Calculated properties

When a tungsten dopant on a tin site (W(Sn)) (next to 6 Te) in ZrSnS2Te2 (P3m1) (sublattice concentration 1/8) is calculated with hybrid DFT (HSE06) (remark: doubtful: it includes the strain energy of another functional's geometry), the substitutional energy is 0.91 eV.

We ran DFT (r2SCAN) on K substituting for Rb in Rb2Pt3Se4 (Fmmm) (1 in 8) and found that its substitutional energy is 0.15 eV.

We ran PET-OMat-S+D3(BJ) (machine-learned potential) on a tellurium dopant on a selenium site (Te(Se)) (site 2 of 3) in ZrPt2S3Se3 (P3m1) (sublattice concentration 1/12) and found that its substitutional energy is 0.28 eV.

We ran DFT (PBEsol) on a titanium dopant on a tantalum site (Ti(Ta)) in half-Heusler TaCoSn (sublattice concentration 1/8) and found that its substitutional energy is -0.04 eV.

We ran hybrid DFT (HSE06) on a gallium dopant on an aluminum site (Ga(Al)) in TiRhCuAl (F-43m) (sublattice concentration 1/8) (remark: doubtful: it includes the strain energy of another functional's geometry) and found that its substitutional energy is 0.37 eV.

When Sn substituting for Sb in Ca2Pd3Sb (P63/mmc) (1 in 6) is calculated with hybrid DFT (HSE06) (remark: doubtful: it includes the strain energy of another functional's geometry), the substitutional energy is 0.38 eV.

When Nb substituting for Sc in ScNi2 (Fd-3m) (1 in 8) is calculated with DFT (PBEsol), the substitutional energy is 1.23 eV.

When a tantalum dopant on a calcium site (Ta(Ca)) in Ca2Al2O5 (dicalcium aluminate) (Ima2) (sublattice concentration 1/8) is calculated with DFT (r2SCAN), the substitutional energy is 6.42 eV.

When Pt substituting for V in Mg3V2O8 (Cmce) (1 in 4) is calculated with DFT (r2SCAN), the substitutional energy is 10.89 eV.

We ran DFT (r2SCAN) on I substituting for Se in AuGaSe2 (P42/m) (1 in 16) and found that its substitutional energy is 1.56 eV.

When a lead dopant on an indium site (Pb(In)) in InGa5Sb6 (P1) (sublattice concentration 1/4) is calculated with hybrid DFT (HSE06) (remark: doubtful), the substitutional energy is 1.22 eV.

When Si substituting for Al in In3AlAsSb3 (Amm2) (1 in 4) is calculated with DFT (r2SCAN), the substitutional energy is 1.61 eV.